Computed values

| Crystal | Case | Functional | Remark | Result |
|---|---|---|---|---|
| reaction 2 Al(CH3CH(CH2)CH3)3(g) + Ni(acac)2(g) → Ni(s) + 2 Al(CH3CH(CH2)CH3)2(acac)(g) + 2 CH3C(CH2)CH3(g) + H2(g) | acac: acetylacetonate | ωB97M-V with measured sublimation enthalpies | this method missed its lab check | enthalpy of reaction at 298 K -3.59 eV |
| AlH$_{3}$ + CuCl → AlH$_{3}$Cl + Cu reaction with all species adsorbed on Al-terminated θ-CuAl$_{2}$(001) | - | harmonic transition-state theory on RPBE//rev-vdW-DF2 | the saddle is only one stage's, and another may be higher; DFT didn't follow the whole path | log10(k$_{f}$/s⁻¹) at 200 °C, per site at unit coverages 8.0; log10(k$_{f}$/s⁻¹) at 300 °C, per site at unit coverages 8.9; log10(k$_{f}$/s⁻¹) at 400 °C, per site at unit coverages 9.6 |
| reaction CrI(g) → Cr(g) + I(g) | - | PBE0-D3(BJ)//ωB97X-D3(BJ) | not checked against measurements; includes a large, rough spin-orbit shift | D_0 2.60 eV |
| electron-induced heterolytic cleavage TiHCl$_{3}$ → TiCl$_{3}$⁺ + H⁻ in the gas phase | - | PBE0-D3(BJ)//ωB97X-D3(BJ) | not checked against measurements | minimum energy thermochemically required for the reaction at 0 K 10.38 eV |